Computed values

With DD-PBE0 on HSE06 geometries, we obtain for B on Si's site next to C on O's site in α-quartz SiO2 (P3221) (charge -1, spin 1, about C1 symmetry, nucleus: O with 2 Si at 1.60 to 1.64 Å, 2.84 Å from the atom with the most spin) an isotropic ¹⁷O hyperfine constant A$_{iso}$ of -3.94 MHz, an axial component of the ¹⁷O hyperfine tensor, (A∥ − A$_{iso}$)/2 of -1.97 MHz, a ¹⁷O quadrupolar coupling constant C$_{Q}$ of -5.23 MHz and a local spin population from Voronoi analysis of 0.027 electrons.